First-principles data

With SevenNet-0 (machine-learned potential), we obtain for a 2D sheet of Ga1 In1 S1 Se1 (+1.5% biaxial strain in its plane) an elastic strain energy of 2.949 meV atom⁻¹ and a mean in-plane stress (σ_xx + σ_yy)/2 (negative in compression) of 0.940 N/m.

Calculations on Ca1 Ga2 S4 (space group Cccm) (+1.5% uniaxial strain along [100], other dimensions held) with PET-OMAD-S (machine-learned potential) yield an elastic strain energy of 1.790 meV atom⁻¹ and an applied uniaxial stress (σ > 0 for tension) of 1.766 GPa.

With LDA, we obtain for demicheleite-(Cl) (BiSCl) (-1.5% biaxial strain in the (001) plane) an elastic strain energy of 1.902 meV atom⁻¹ and a ⟨σ_∥⟩ (tension positive) of -0.861 GPa.

With MACE-MPA-0 (machine-learned potential), we obtain for monoclinic BaBiO₃ (space group C2/m) (-2.4% biaxial strain in the (010) plane) an elastic strain energy of 12.98 meV atom⁻¹ and a ⟨σ_∥⟩ (tension positive) of -5.205 GPa.

Calculations on Mg1 O3 Zn2 (space group P3m1) (+1.5% biaxial strain in the (0001) plane, other dimensions held) with PBE yield an elastic strain energy of 4.755 meV atom⁻¹ and a ⟨σ_∥⟩ (tension positive) of 4.200 GPa.

With GFN1-xTB (tight binding), we obtain for zinc blende SiGe (+1.6% biaxial strain in the (110) plane) an elastic strain energy of 5.368 meV atom⁻¹ and a ⟨σ_∥⟩ (tension positive) of 2.269 GPa.

Calculations on Lu1 O8 Sc1 Ta2 (space group P2) (+2.25% uniaxial strain along [001], other dimensions held) with SevenNet-0 (machine-learned potential) yield an elastic strain energy of 5.236 meV atom⁻¹ and an applied uniaxial stress (σ > 0 for tension) of 6.008 GPa.

Calculations on WMoS2Se2 (space group P-6m2) (-1.5% biaxial strain in the (0001) plane) with r2SCAN+rVV10 yield an elastic strain energy of 7.562 meV atom⁻¹ and a ⟨σ_∥⟩ (tension positive) of -4.207 GPa.

Calculations on As1 Ga2 In2 P3 (space group R3m) (-3% biaxial strain in the (0001) plane) with PET-OMat-S+D3(BJ) (machine-learned potential) yield an elastic strain energy of 19.43 meV atom⁻¹ and a ⟨σ_∥⟩ (tension positive) of -4.499 GPa.

With MACE-MPA-0 (machine-learned potential), we obtain for Si7 Sn3 (space group R3m) (+1.5% biaxial strain in the (0001) plane) an elastic strain energy of 4.647 meV atom⁻¹ and a ⟨σ_∥⟩ (tension positive) of 1.976 GPa.

Calculations on Al1 O3 Sc1 (space group R32) (+0.5% uniaxial strain along [0001]) with rigid-ion Morse (force field) yield an elastic strain energy of 0.230 meV atom⁻¹ and an applied uniaxial stress (σ > 0 for tension) of 1.455 GPa.

Calculations on Zr2GeSiO8 (space group I-4) (-1% biaxial strain in the (001) plane) with CHGNet 0.3.0 (machine-learned potential) yield an elastic strain energy of 2.169 meV atom⁻¹ and a ⟨σ_∥⟩ (tension positive) of -3.425 GPa.